First-principles data

| Compound | Case | Functional | Remark | Binding energy of the Ti 2p3/2 photoemission line (zero at the Fermi level, calibrated using one measured line) [eV] |
|---|---|---|---|---|
| uncovered (110) face of tungsten | Ti atom (in ClTi; bonded to Cl, and to 4 W of the surface) of the adsorbed product of the step TiCl2* → TiCl* + Cl* (earlier: TiCl4 dissociates at its bond to Cl, then the fragment gives Cl to the face), coverage 0.88 per nm² | PBEsol ΔSCF on r²SCAN+rVV10 geometries | its lab check passed, but had no case like this; its calibration, in a metal, may not carry over; the product may have lower forms; less sure for a transition metal in a compound | 453.87 |